Calculated properties

[HSE06 hybrid DFT] SSe₂ (P2₁/c): theoretical energy gap = 2.4 eV
[r2SCAN+rVV10] thallium holmium sulfide (TlHoS₂) (R3̄m): average volume per atom = 25 Å³/atom
[AMSET without the carriers' screening of phonons (r2SCAN's bands fitted to HSE06's, with spin-orbit coupling)] Tl2ZnSiTe4 (I-42m), temperature: 900, bands: hse06, carriers: holes, doping: 19: hole mobility at 900 K (AMSET) = 3 cm² V⁻¹ s⁻¹, second-best-axis μp at 900 K computed with AMSET = 3 cm² V⁻¹ s⁻¹, polar optical phonon (POP) fraction of intrinsic hole scattering at 900 K = 96 %, intrinsic hole–polar-phonon scattering rate at 900 K = 563.9 per ps, μp from AMSET at 900 K and 10¹⁹ holes/cm³ = 3 cm² V⁻¹ s⁻¹, hole conductivity σp from AMSET (10¹⁹ holes/cm³, 900 K) = 5 S/cm
[r2SCAN+rVV10 with independent particles and HSE06's gap, at long wavelengths] Cu₃Li₃S₂Se (Cmcm): static birefringence Δn (IPA) = 0.338, independent-particle refractive index in the long-wavelength limit = 2.63
[r2SCAN+U] magnesium molybdenum oxide (MgMo₂O₇) (C2/c): net magnetic moment μ = 0.0 μ_B/atom
[r2SCAN, quasi-harmonic to first order] LaTaO4 (P2/c): r²SCAN orientation-averaged coefficient of linear thermal expansion at 300 K = 7.4 ppm/°C, average linear thermal expansion coefficient from 300 to 1000 K calculated with r2SCAN = 8.4 ppm/°C, r2SCAN Grüneisen parameter γ at 300 K = 1.32, r2SCAN thermal pressure coefficient at 300 K = 3.08 MPa/K, axial thermal expansivity along a at T = 300 K from r²SCAN = 3.2 ppm/°C, linear thermal expansion coefficient along the b axis at 300 K (r2SCAN) = 12.3 ppm/°C [measured: LaTaO4 (layered perovskite): linear thermal expansion coefficient 5.33 10⁻⁶/K (dilatometry)]
[Boltzmann equation in PET-MAD, on a structure that the potential relaxed and DFT didn't] BBe₆CuTe₈ (P4̄2m), temperature: 300: isotropic average of the lattice thermal conductivity κl at 300 K from MLP-based BTE calculations = 24.13 W/(m K), highest principal lattice thermal conductivity at 300 K from the Peierls–Boltzmann equation with a machine-learned force field = 25.57 W/(m K), min. principal κL (300 K, BTE, MLIP) = 21.25 W/(m K), κL anisotropy (max/min) at 300 K from the phonon BTE with an ML potential = 1.20, orientation-averaged phonon thermal conductivity at 300 K excluding phonon-isotope scattering (BTE with MLIP force constants) = 27.37 W/(m K), average phonon broadening relative to mode frequency at 300 K from the BTE with a machine-learning force field = 0.40 %
[r2SCAN meta-GGA] TaC (P63/mmc): density ρ = 14.44 g/cm3, ΔE vs. competing phases = 8 meV/atom, cohesive energy per atom = 8.47 eV per atom, Fermi-level density of states = 0.25 per eV per atom [measured: TaC (Fm-3m): density 14.48 g/cm³ (theoretical density); TaC (NaCl type, Fm-3m): cohesive energy 8.46 eV per atom]
[r2SCAN, with independent particles] Sc-Ru-Zn-Al compound Sc₄Ru₂ZnAl (P4/mmm): extinction coefficient κ of the film at a wavelength of 365 nm = 2.70, thin-film refractive index (n) at λ = 365 nm = 3.16
[r2SCAN meta-GGA] Sc2CuSi3 (P-6m2), spin-orbit: if heavy: r2SCAN logarithmically averaged phonon energy ħω_log, with the spin-orbit coupling correction if any = 22.7 meV, r2SCAN London penetration depth λL in the clean limit, including any SOC correction = 49 nm, clean-limit coherence length (r2SCAN, with any SOC correction) = 1688 nm, λ⟨ω²⟩ (r2SCAN, with any SOC correction) = 326 meV²
[r2SCAN meta-GGA] ordered PdI₁.₅Br₀.₅ (P2₁): bulk elastic modulus = 11 GPa
[r2SCAN meta-GGA] CsCuPTeSe2 (P21/c): formation energy = -0.6 eV per atom
[r2SCAN with the gap of G0W0@r2SCAN, with independent particles] LiZr3TaN6 (C2), gap: G0W0, wavelength: 248, period: 100, width: 30, height: 150: thin-film refractive index (n) at λ = 248 nm = 2.75, extinction coefficient κ of the film at a wavelength of 248 nm = 1.67
[r2SCAN+D4] VW2B3 (Cmcm): bulk elastic modulus = 345 GPa
[r2SCAN meta-GGA] Fe₂La₂NSi₂ (C2/m): bulk elastic modulus = 86 GPa
[r2SCAN, by a search for non-collinear orders] Re3Mn (P63/mmc): net magnetisation with non-collinear spins allowed = 0.00 μB per formula unit